Within hybrid DFT (HSE06), the (110) surface of Sr2P2O7 [No. 12] (11.4 Å thick film) is found to have a mean nearest-neighbour distance of 1.693 Å, an extent of the slab's atomic coordinates along the surface normal of 9.438 Å and a minimum nearest-neighbour distance of 1.509 Å.
Within DFT-PBEsol, a film with its surfaces parallel to the (101) planes of CaCl2 (around 14 angstroms thick, outermost chlorine swapped out for bromine) is found to have a mean nearest-neighbour distance of 2.707 Å, a separation of the outermost nuclei along the surface normal of 12.68 Å and a first-neighbor distance from a substitutional site to the film's host atoms of 2.775 Å.
Within DFT-PBEsol, a film with its surfaces parallel to the (11-20) planes of Ni2Pt7 (thickness ≈ 7 Å, indexed as {211} in the underlying cubic cell, Pd substituted for the outermost Pt) is found to have a mean nearest-neighbour distance of 2.587 Å, a separation of the outermost nuclei along the surface normal of 6.097 Å and a first-neighbor distance from a substitutional site to the film's host atoms of 2.623 Å.
The (100) surface of InPt2Ca2 [No. 15] (4.8 Å thick film) was studied in DFT (r2SCAN), where its mean nearest-neighbour distance equals 2.715 Å, its extent of the slab's atomic coordinates along the surface normal equals 2.975 Å and its minimum nearest-neighbour distance equals 2.667 Å.
Within DFT-PBEsol, the (100) surface of ZrSi2 [Cmcm] (9.2 Å film) is found to have a mean nearest-neighbour distance of 2.524 Å, an extent of the slab's atomic coordinates along the surface normal of 7.671 Å and a minimum nearest-neighbour distance of 2.344 Å.
Within hybrid DFT (HSE06), the (110) surface of Ga2InSb3 [No. 36] (8.6 Å thick film) is found to have a mean nearest-neighbour distance of 2.655 Å, an extent of the slab's atomic coordinates along the surface normal of 8.150 Å and a minimum nearest-neighbour distance of 2.589 Å.
Within DFT-PBEsol, the (110) surface of AlFeMnW [No. 216] (6.2 Å thick film) is found to have a mean nearest-neighbour distance of 2.458 Å, an extent of the slab's atomic coordinates along the surface normal of 4.518 Å and a minimum nearest-neighbour distance of 2.401 Å.
Within rev-vdW-DF2, a 2D sheet of CrHfS2Te2 [No. 10] (1 layer thick) is found to have a mean nearest-neighbour distance of 2.534 Å, a separation of the outermost nuclei along the surface normal of 3.851 Å, a unit-cell parameter a of 3.596 Å and a cell parameter along the b axis of 6.070 Å.
Within DFT (r2SCAN), the (110) surface of AgAt [F-43m] (14.1 Å film) is found to have a mean nearest-neighbour distance of 2.895 Å, an extent of the slab's atomic coordinates along the surface normal of 11.57 Å and a minimum nearest-neighbour distance of 2.863 Å.
The (110) surface of Ba3Mg2 [P4/mmm] (12.1 Å film) was studied in DFT (r2SCAN), where its mean nearest-neighbour distance equals 3.693 Å, its extent of the slab's atomic coordinates along the surface normal equals 9.498 Å and its minimum nearest-neighbour distance equals 3.570 Å.
Within hybrid DFT (HSE06), the (010) surface of MnCaF6 [No. 12] (8.6 Å thick film) is found to have a mean nearest-neighbour distance of 1.849 Å, an extent of the slab's atomic coordinates along the surface normal of 8.242 Å and a minimum nearest-neighbour distance of 1.731 Å.
A 2D sheet of CoFePBr [No. 25] (number of layers: 4) was studied in rev-vdW-DF2, where its mean nearest-neighbour distance equals 2.208 Å, its separation of the outermost nuclei along the surface normal equals 18.25 Å and its mean layer spacing equals 5.194 Å.